Simulation summary

With rSCAN, we obtain for Cd2SeTe (P3m1) a theoretical minimum vertical band gap of 0.708 eV.
Calculations on triclinic V₄TlO₈ (P1, triclinic) with r²SCAN yield a highest spin moment of any atom of 1.680 μB.
With DFT-LDA, we obtain for tetragonal Zr₃SiO₈ (P4/mmm, tetragonal) (under 4.5 GPa) a cell parameter a of 3.445 angstrom, a cell parameter along the c axis of 9.817 angstrom, a crystal density of 6.124 g/cc, a mean nearest-neighbour distance of 2.100 angstrom and a mean Si-site bond distance (CN = 8) of 2.055 angstrom.
Calculations on InGaZnO4 (R3m) (+1% biaxial strain in the (0001) plane) with PET-OMAD-S (machine-learned potential) yield a strain energy per atom of 1.806 meV atom⁻¹ and a direction-averaged in-plane stress σip (positive for tension) of 2.482 GPa.
With rSCAN, we obtain for rhombohedral HfZr₂Al₂N₅ (R-3m, rhombohedral) a near-Fermi-level density of states (DOS, window half-width ≈ 0.2 eV) of 0.224 states/eV per atom.
With RPBE, we obtain for tetragonal BaAu₃Ga₄ (P4/mmm, tetragonal) a V/N of 23 Å³ per atom.
With MACE-MPA-0 (machine-learned potential), we obtain for tetragonal ZnNiPCl (I-4m2, tetragonal) a C44 of 7.27 GPa and a Poisson's ratio νH in the Hill approximation of 0.430.
With DFT-LDA, we obtain for a sheet of ZnSiS3 a formation energy from the elements of -0.6 eV/atom.